DFT results

| Formula | System | Theory | Remark | Result |
|---|---|---|---|---|
| low-quartz SiO2 (0001) surface capped with F at 9.7 atoms per nm² | etch step (*O)SiF3 + HF(g) + H2O(g) → *OH + H2O(g) + SiF4(g) (HF breaking the last Si-O back bond, with H2O as the proton's relay; once the site has reacted with 1 HF), 1.44 nm² surface cell | RPBE//r2SCAN+rVV10 | r2SCAN+rVV10 missed its lab check on barriers; a higher saddle may lie on the way; the saddle covers only a later part of the step | activation energy from the adsorbed state 1.69 eV; transition-state energy relative to the separated reactants 1.42 eV; largest forward energy span between any two states of the reaction profile, including desorption 1.69 eV |
| H/Si(110) at a coverage of one H on every top-layer Si atom | etch step (*Si)(*SiH)2SiH + HCl(g) → (*Si)(*SiH)2SiCl + H2(g) (HCl replacing H), 1.25 nm² surface cell | HSE06-D3(BJ)//r2SCAN+rVV10 with a CCSD(T) cluster correction | r2SCAN+rVV10 missed its lab check on barriers | activation energy from the adsorbed state 1.66 eV; transition-state energy relative to the separated reactants 1.54 eV; backward barrier from the surface-bound products 1.60 eV |